Calculated properties

[r2SCAN+SOC] Y4HfZrN6 (C2/m): density of states within about 0.4 eV of the Fermi energy = 0.186 states/eV per atom
[OFR2] TiMo3S4Te4 (P3m1): density of states within about 0.4 eV of the Fermi energy = 0.347 states/eV per atom
[SOGGA] Zr2CrFe3 (R-3m) (remark: not the ground state): density of states within about 0.4 eV of the Fermi energy = 1.178 states/eV per atom, near-EF spin polarization = -15.40 %, maximum atom-resolved spin moment = 0.796 Bohr magnetons
[DFT-PBEsol] MoRu3 (Pm-3m): density of states within about 0.4 eV of the Fermi energy = 0.922 states/eV per atom, maximum phonon frequency at Γ (simulation cell) = 232.3 1/cm
[DFT-PBEsol] RuRh3Au4 (C222): density of states within about 0.4 eV of the Fermi energy = 1.372 states/eV per atom, Hill-averaged shear modulus GH = 66.31 GPa, Hill Young's modulus EH = 181.7 GPa, maximum phonon frequency at Γ (simulation cell) = 209.7 1/cm, ΔH_mix relative to RhAu (I41/amd) and RuAu (I41/amd) = 10.18 meV/atom, isotropic Poisson ratio (VRH) = 0.370
[AM05] Ca2Mn4N2AsP (Amm2) (remark: not the ground state): density of states within about 0.4 eV of the Fermi energy = 0.692 states/eV per atom, near-EF spin polarization = -19.28 %, maximum atom-resolved spin moment = 1.210 Bohr magnetons
[vdW-DF-cx] Hf6CuAg5 (Cmm2): density of states within about 0.4 eV of the Fermi energy = 0.519 states/eV per atom
[vdW-DF2] Co4Ni4AsP3 (I4mm) (remark: doubtful: the average over energy may be far from the value at the Fermi level itself, and can even change the other way): density of states within about 0.4 eV of the Fermi energy = 0.530 states/eV per atom
[HSEsol] CrHfAs2 (P-3m1), -1% biaxial strain in the (0001) plane: density of states within about 0.4 eV of the Fermi energy = 0.311 states/eV per atom, maximum atom-resolved spin moment = 3.275 Bohr magnetons, strain energy per atom = 2.120 meV/atom, ⟨σ∥⟩ (tension positive) = -1.967 GPa
[DFT-PBEsol] ZnAg3Zr4Bi4 (I4mm): density of states within about 0.4 eV of the Fermi energy = 0.762 states/eV per atom
[DFT-r2SCAN] Co4SnGe7 (P-43m): density of states within about 0.4 eV of the Fermi energy = 0.521 states/eV per atom, maximum phonon frequency at Γ (simulation cell) = 257.1 1/cm, ΔH_mix relative to CoSn2 (Fm-3m) and CoGe2 (Fm-3m) = 25.05 meV/atom
[BEEF-vdW] MgPt3Se8 (R-3m): density of states within about 0.4 eV of the Fermi energy = 0.547 states/eV per atom
[TM] HfTaPd10 (C2/m): density of states within about 0.4 eV of the Fermi energy = 0.524 states/eV per atom
[DFT-HSE06] Ti2NiAl9 (P-1): density of states within about 0.4 eV of the Fermi energy = 0.339 states/eV per atom, maximum phonon frequency at Γ (simulation cell) = 414.6 1/cm
[DFT-HSE06] Ba2Ga3Si3In2 (C2): density of states within about 0.4 eV of the Fermi energy = 0.282 states/eV per atom
[r2SCAN-L] NbWMoO9 (P3m1): density of states within about 0.4 eV of the Fermi energy = 0.431 states/eV per atom, maximum atom-resolved spin moment = 0.000 Bohr magnetons